compound & symmetry & case & functional & harmonic mean of the directional hole effective masses [mₑ] & E(ε) − E(0) [meV per atom] & average in-plane stress (tensile positive) [GPa] \\
\hline
SnZnSSe & P3m1 & +2% biaxial strain in the (0001) plane & r2SCAN+rVV10 & 0.397 & 6.922 & 2.138 \\